First-principles data

- orthorhombic Al6CuRu5 (Cmmm, #65), neutral ruthenium vacancy (V_Ru) (site 2 of 3), 24-atom cell, from the pure elements: SevenNet-l3i5 (machine-learned potential) E_form 1.10 eV
- orthorhombic ordered Sc0.75In0.25N (Cmmm, #65), neutral scandium vacancy (V_Sc) (site 2 of 2), 32-atom cell, from the pure elements: PET-OMat-S+D3(BJ) (machine-learned potential) E_form 9.42 eV
- MgAgAs-type GePtTi, neutral platinum vacancy (V_Pt), 24-atom cell, from the pure elements: rVV10 E_form 3.09 eV
- trigonal CHf2N2Ti (P-3m1, #164), neutral hafnium vacancy (V_Hf), 24-atom cell, from the pure elements: TPSS (remark: doubtful: it includes the strain energy of another functional's geometry) E_form 5.77 eV
- hexagonal AlInS3 (P63/mmc, #194), neutral lithium interstitial (Li_i), 30-atom cell, from the pure elements: PBE (remark: doubtful: it includes the strain energy of another functional's geometry) E_form -0.14 eV
- rhombohedral As6In7P (R3, #146), neutral copper interstitial (Cu_i), 28-atom cell, from the pure elements: BLYP+D3 (remark: doubtful: it includes the strain energy of another functional's geometry) E_form 2.53 eV
- rhombohedral B6TiW2 (R-3m, #166), neutral tungsten vacancy (V_W), 36-atom cell, from the pure elements: PET-OMAD-S (machine-learned potential) E_form -0.26 eV
- monoclinic GeHf2O8Si (C2, #5), neutral oxygen vacancy (V_O) (next to 1 Ge), 24-atom cell, from the pure elements: PBE (remark: doubtful: it relaxed to a cell whose proportions differ from the given one's by over 8%) E_form 3.77 eV
- trigonal GaIn3Se3Te (P3m1, #156), neutral gallium on the tellurium site (Ga_Te), 32-atom cell, from the pure elements: LDA (remark: doubtful: it includes the strain energy of another functional's geometry) E_form 2.00 eV
- trigonal As2Ga3Sb (P3m1, #156), neutral antimony vacancy (V_Sb) (site 1 of 2), 48-atom cell, from the pure elements: LDA (remark: doubtful: it includes the strain energy of another functional's geometry) E_form 2.70 eV
- monoclinic S2Se2SiSn (C2, #5), neutral sulfur vacancy (V_S), under +3% of biaxial strain in the (001) plane ({110} on the underlying tetragonal axes), 30-atom cell, from the pure elements: PET-MAD-S 1.6+D3(BJ) (machine-learned potential) E_form 2.08 eV
- half-Heusler BiNiY (F-43m, #216), neutral native bismuth interstitial (Bi_i), 24-atom cell, from the pure elements: PBE (remark: doubtful: it includes the strain energy of another functional's geometry) E_form 5.45 eV
- trigonal AuGaTe2 (P3m1, #156), neutral tellurium vacancy (V_Te) (next to 1 Au and 3 Ga), 36-atom cell, from the pure elements: PBE (remark: doubtful: it includes the strain energy of another functional's geometry) E_form 0.43 eV
- orthorhombic ordered W0.75Mo0.25S2 (Imm2, #44), neutral tungsten vacancy (V_W) (site 1 of 2), 24-atom cell, from the pure elements: PET-OMat-S+D3(BJ) (machine-learned potential) E_form 6.43 eV
- monoclinic AlAs2Ga2Sb (Cm, #8), neutral native gallium interstitial (Ga_i), 36-atom cell, from the pure elements: PBEsol+D3(BJ) (remark: doubtful: it includes the strain energy of another functional's geometry) E_form 0.88 eV
- rhombohedral CSi3 (R3m, #160), neutral silicon vacancy (V_Si) (next to 4 Si), 28-atom cell, Si-rich: PBEsol (remark: doubtful) E_form -1.37 eV
- rhombohedral GeSb2Se2Te2 (R3m, #160), neutral native tellurium interstitial (Te_i), 28-atom cell, from the pure elements: PET-OMat-S (machine-learned potential) (remark: doubtful: it includes the strain energy of another functional's geometry) E_form 2.07 eV
- AlB2-type tantalum diboride (P6/mmm, #191), neutral boron vacancy (V_B), under +0.75% of biaxial strain in the (0001) plane, 24-atom cell, B-rich: PBE E_form -0.27 eV
- orthorhombic LaOPZn (Pmmn, #59), neutral phosphorus vacancy (V_P), under +0.5% of biaxial strain in the (100) plane (on the ordered crystal's own axes), 32-atom cell, from the pure elements: r2SCAN (remark: doubtful: it includes the strain energy of another functional's geometry) E_form 2.73 eV
- tetragonal barium trisulfide (P-421m, #113), neutral barium vacancy (V_Ba), 32-atom cell, S-rich: PET-MAD-S 1.6+D3(BJ) (machine-learned potential) E_form 0.70 eV
- orthorhombic Au2P2Pb (Cmcm, #63), neutral phosphorus vacancy (V_P), 30-atom cell, from the pure elements: PET-OMAD-S (machine-learned potential) E_form 2.13 eV
- orthorhombic AuTh (Cmcm, #63), neutral hydrogen interstitial (H_i), under +1.5% of biaxial strain in the (001) plane, 24-atom cell, Au-rich: PET-MAD-S 1.6 (machine-learned potential) E_form -0.87 eV
- trigonal Al3Pt2 (P-3m1, #164), neutral aluminum vacancy (V_Al) (6-fold site), 30-atom cell, Al-rich: r2SCAN E_form 2.44 eV
- trigonal Ga2N3Y (P3m1, #156), neutral native nitrogen interstitial (N_i), 24-atom cell, from the pure elements: r2SCAN E_form 2.12 eV
- Sb4SSe3Te2 (P1), neutral Se vacancy (site 3 of 3), 30-atom cell, from the pure elements: r²SCAN+rVV10 (remark: doubtful: it includes the strain energy of another functional's geometry) E_form 1.55 eV
- trigonal ordered Sn0.125Ge0.75Si0.125 (P3m1, #156), neutral germanium on the tin site (Ge_Sn), 32-atom cell, from the pure elements: TPSS (remark: doubtful: it includes the strain energy of another functional's geometry) E_form -0.48 eV
- monoclinic CdSTe2Zn2 (Cm, #8), neutral tellurium vacancy (V_Te) (next to 2 Cd and 2 Zn), 36-atom cell, from the pure elements: PET-OMat-S (machine-learned potential) E_form 1.97 eV
- monoclinic HfO16Si4TiZr2 (C2, #5), neutral oxygen vacancy (V_O) (site 3 of 8), 24-atom cell, from the pure elements: PBE E_form 5.40 eV
- rhombohedral ordered In1.5Ga0.5S3 (R3, #146), neutral sulfur vacancy (V_S) (site 1 of 2), 30-atom cell, from the pure elements: r2SCAN (remark: doubtful: it includes the strain energy of another functional's geometry) E_form 1.74 eV
- trigonal In2S6Zn3 (P3m1, #156), neutral zinc vacancy (V_Zn) (site 3 of 3), 33-atom cell, from the pure elements: LDA (remark: doubtful: it includes the strain energy of another functional's geometry) E_form 2.32 eV
- rhombohedral sodium yttrium sulfide (R-3m, #166), neutral native sulfur interstitial (S_i), 28-atom cell, from the pure elements: PBEsol E_form 1.49 eV
- triclinic SSb6Te8 (P-1, #2), neutral native tellurium interstitial (Te_i), 30-atom cell, from the pure elements: PET-OMat-S+D3(BJ) (machine-learned potential) E_form 1.92 eV